| crystal | space group | system | theory | remark | result | experiment |
|---|---|---|---|---|---|---|
| ordered GaP0.4As0.4Sb0.2 | I-4m2, No. 119 | - | r2SCAN | - | density 4.963 g cm⁻³; mean nearest-neighbour distance 2.435 Å; a-axis lattice constant 4.013 Å; c-axis length 28.35 Å; average distance from the Ga site to its 4 nearest neighbors 2.458 Å | - |
| ordered Ca3Mg1.5Cd0.5Al | I4mm, No. 107 | - | PET-MAD-S 1.6 (machine-learned potential) | - | bulk modulus K 29 GPa | - |
| Ca3LaFe4C4 | I4mm | -1.5% biaxial strain in the (100) plane, other dimensions held | PBEsol | - | lowest ω_opt(Γ) (< 0 if imaginary) 93.18 1/cm | - |
| Sc6NiRu2Ir3 | C2/m, No. 12 | - | LDA | doubtful: it includes the strain energy of another functional's geometry | formation enthalpy -0.82 eV atom⁻¹ | - |
| BaLa2SnO6 | R3 | -1.5% uniaxial strain along [0001] | r2SCAN | - | a-axis lattice constant 6.122 Å; c-axis length 15.49 Å; density 6.240 g cm⁻³; mean nearest-neighbour distance 2.203 Å; shortest center-to-vertex distance in the O coordination polyhedron 2.090 Å; first-shell O bond distance (max.) 2.534 Å | - |
| HfV3C4 | Pmm2, No. 25 | - | HSE06 | - | lowest ω_opt(Γ) (< 0 if imaginary) 111.8 1/cm | - |
| ordered Sc0.5In0.25Al0.25N | Pm, No. 6 | - | MN15 | - | calculated band-gap energy 4.46 eV | - |
| ordered K0.75Na0.25CN | Fmm2, No. 42 | - | PET-OMAD-S (machine-learned potential) | - | elastic Debye temperature θ_D 219.3 K | - |
| HfCoNiSi3 | R3m, No. 160 | - | PET-OMat-S (machine-learned potential) | - | formation enthalpy -0.51 eV atom⁻¹ | - |
| Mn2Fe4AlSn5 | Immm, No. 71 | - | MACE-MPA-0 (machine-learned potential) | - | volume per atom 17.9 Å^3/atom | - |
| Au2GaBS4 | I-4, No. 82 | - | PBEsol | - | formation enthalpy -0.27 eV atom⁻¹ | - |
| AlBN2 | P-4m2, No. 115 | at a pressure of 2.5 GPa | r2SCAN | without LO-TO splitting | top zone-centre optical mode 1096 1/cm | - |
| Ga3PAs2 | Imm2, No. 44 | - | r2SCAN | - | bulk modulus K 78 GPa | - |
| MgTl2O2 | R-3m, No. 166 | - | rev-vdW-DF2 | - | formation enthalpy -1.49 eV atom⁻¹ | - |
| Ta6MoRh | Cmmm, No. 65 | - | PET-MAD-S 1.6 (machine-learned potential) | - | polycrystalline shear modulus in the Voigt-Reuss-Hill approximation 70.66 GPa; isotropic Young's modulus in the Voigt–Reuss–Hill (VRH) scheme 185.8 GPa; ν_VRH 0.315; longitudinal sound speed in the polycrystalline material 4.087 km/s; transverse elastic wave velocity in the polycrystal 2.126 km/s; elastic Debye temperature θ_D 275.2 K | - |
| Cu2In | Fd-3m, No. 227 | - | SOGGA11 | - | formation enthalpy -0.03 eV atom⁻¹ | Cu2In (η, P63/mmc): formation enthalpy = -24 kJ/mol |